DFT results

| Compound | Case | Method | Remark | Result |
|---|---|---|---|---|
| amorphous SiO2 with 4.1 OH groups per square nanometer | reaction O-H* + O-SiH3* → (O)2SiH2* + H2 (later ligand exchange; following O-H* + SiH3(NiPr2) → O-SiH3* + HNiPr2; the grafted Si is bonded to one O of the surface), surface cell area 1.45 nm² | ωB97M-V//r²SCAN+rVV10 | r2SCAN+rVV10 missed its lab check on barriers; one patch of a glass that a learned potential made | forward activation energy 1.45 eV; reverse barrier from the adsorbed products 2.23 eV |
| β-Si3N4(0001) with 6.0 NH2 and 6.0 NH per nm² | etch step (*N)2SnF2 + H2O(g) → (*N)SnF2(OH) + *NH (H2O breaking the Sn-N back bond; once the site has reacted with 1 HF; Sn in place of the reacting Si atom; the site also has a dative bond to *NH2), 1.50 nm² cell | HSE06-D3(BJ)//r²SCAN+rVV10 | r2SCAN+rVV10 missed its lab check on barriers; a higher saddle may lie on the way | activation energy from the adsorbed state 1.29 eV; saddle-point energy relative to the separated-reactant asymptote 0.69 eV; E_a,rev 0.98 eV |
| silicon (100) surface, 2×1 dimer reconstruction, with one chlorine atom on each dimer atom | reaction SiHCl3 → SiHCl2* + Cl* (opening one of the surface's Si-Si bonds), 1.18 nm² surface unit cell | rev-vdW-DF2//r²SCAN+rVV10 | r2SCAN+rVV10 missed its lab check on barriers; a higher saddle may lie on the way; an unconfirmed saddle | activation barrier from the adsorbed state 3.06 eV; ΔE‡ relative to the separated reactants 2.81 eV |
| H-covered AlN(0001)-2×2 with N adatoms | reaction H* + H* → H2(g) (recombinative desorption) at an adatom and the nearest rest atom (N-H and Al-H), 1.00 nm² surface cell | RPBE//r²SCAN+rVV10 | r2SCAN+rVV10 missed its lab check on barriers | activation energy E_a 2.81 eV; reverse barrier from the adsorbed products 0.21 eV |
| clean Ge(111)-2×2 with adatoms | reaction SiH2Cl2(g) → SiH2Cl* + Cl* (dissociative adsorption; SiH2Cl goes to the Ge rest atom and Cl to the Ge adatom) at an adatom and the nearest rest atom (bare Ge and bare Ge), 1.66 nm² cell | r²SCAN+rVV10 | this method missed its lab check on barriers | activation energy from the adsorbed state 0.46 eV; ΔE_TS with reactants at infinite separation as reference 0.08 eV; E_a,rev 1.10 eV; overall activation energy, largest rise from any state to a later one 0.46 eV |
| amorphous Al2O3 with 7.2 OH per nm² | reaction Hf(OiPr)4 → Hf(OiPr)3* + OiPr* (Hf(OiPr)4 = tetraisopropoxohafnium), 2.22 nm² cell | optB88-vdW//r²SCAN+rVV10 | r2SCAN+rVV10 missed its lab check on barriers; a higher saddle may lie on the way; an unconfirmed saddle; includes a surface proton's move; one patch of a glass that a learned potential made; other bonds change too; the saddle may be that of another motion; the slab has a lower form | activation barrier from the adsorbed state 0.14 eV |
| Si0.5Ge0.5(100)-(2×1):H surface (one H per dimer atom) | reaction Si-H* + ZrCl4 → Si-ZrCl3* + HCl (ligand exchange on a hydrogen-ended surface), surface cell area 1.22 nm² | r²SCAN+rVV10 | not checked against measurements; one random arrangement of the alloy | activation energy from the adsorbed state 1.62 eV; ΔE_TS with reactants at infinite separation as reference 1.12 eV; reverse barrier from the adsorbed products 0.19 eV; maximum uphill energy along the full pathway through desorption, from any state to any later one 1.86 eV |
| O(2×2)/Ru(0001) (θ = 0.25 ML, hcp hollow) | reaction Ru(EtCp)2 → Ru(EtCp)* + EtCp* (dissociative adsorption), surface cell area 1.01 nm² | r²SCAN+rVV10 | this method missed its lab check on barriers | activation energy from the adsorbed state 1.07 eV; ΔE_TS with reactants at infinite separation as reference -0.49 eV; E_a,rev 0.96 eV; overall activation energy, largest rise from any state to a later one 1.07 eV |
| hydroxylated wz-ZnO(0001) with 5.6 bridging OH per nm² | reaction O-H* + SnMe4 → O-SnMe3* + CH4 (first ligand exchange), surface cell area 1.08 nm² | RPBE//r²SCAN+rVV10 | r2SCAN+rVV10 missed its lab check on barriers; the polar slab has an unscreened field | activation energy from the adsorbed state 0.97 eV; ΔE_TS with reactants at infinite separation as reference 1.72 eV; reverse barrier from the adsorbed products 1.43 eV; maximum uphill energy along the full pathway through desorption, from any state to any later one 1.72 eV |
| GaN(11-20) clean surface | reaction Sc (adatom) + Ga (top layer) → Sc (top layer) + Ga (adatom) (an adatom's exchange into the top layer), surface cell area 1.14 nm² | RPBE//r²SCAN+rVV10 | not checked against measurements | activation barrier from an intermediate 0.05 eV; E_a,rev 1.87 eV |
| hydroxylated monoclinic HfO2(-111), with 2.3 terminal OH and 2.3 bridging OH per nm² | reaction O-Hf(NEtMe)3* → O-HfH(NEtMe)2* + MeN=CHMe (β-hydride elimination; following O-H* + Hf(NEtMe)4 → O-Hf(NEtMe)3* + HNEtMe; the grafted Hf is bonded to two O of the surface), 1.31 nm² cell | ωB97M-V//r²SCAN+rVV10 | not checked against measurements | forward activation energy 2.05 eV; reverse barrier from the adsorbed products 0.37 eV; maximum uphill energy along the full pathway through desorption, from any state to any later one 2.17 eV |
| Cu2O(100) with 5.6 bridging OH per nm² (a model of copper's native oxide), carrying the product of Mo(CO)6 → Mo(CO)5* + CO | reaction Mo(CO)5* + H2 → Mo(CO)5(H2) (which leaves the surface), 1.43 nm² surface unit cell | HSE06-D3(BJ)//r²SCAN+rVV10 | not checked against measurements | activation barrier from the adsorbed state 0.82 eV; ΔE‡ relative to the separated reactants 0.71 eV; adsorbed-product state energy with respect to the isolated reactants 0.36 eV |
| 4H-SiC(0001), with one OH on each top Si atom | reaction O-H* + MoO2Cl2 → O-MoO2Cl* + HCl, 0.98 nm² cell | r²SCAN+rVV10 | this method missed its lab check on barriers; a higher saddle may lie on the way; a lower path may exist; on the hexagonally stacked one of this polytype's two terraces | activation barrier from the adsorbed state 0.69 eV; ΔE‡ relative to the separated reactants 0.25 eV |
| hydroxylated monoclinic ZrO2(-111), with 4.5 bridging OH per nm² | reaction O-H* + (O)2Zr(NMe2)2* → (O)3Zr(NMe2)* + HNMe2 (later ligand exchange; following O-H* + Zr(NMe2)4 → O-Zr(NMe2)3* + HNMe2 and then O-H* + O-Zr(NMe2)3* → (O)2Zr(NMe2)2* + HNMe2; the grafted Zr is bonded to four O of the surface), 1.33 nm² cell | r²SCAN+rVV10 | this method missed its lab check on barriers; may be largely strain | activation barrier from an intermediate 0.72 eV; reverse barrier from the adsorbed products 0.58 eV; maximum uphill energy along the full pathway through desorption, from any state to any later one 1.79 eV |
| Ir(111) (clean surface) | reaction BuSH → C4H9S* + H* (by C-H scission; BuSH = butanethiol), 1.02 nm² surface unit cell | r²SCAN+rVV10 | this method missed its lab check on barriers | activation barrier from the adsorbed state 0.74 eV; ΔE‡ relative to the separated reactants -1.21 eV |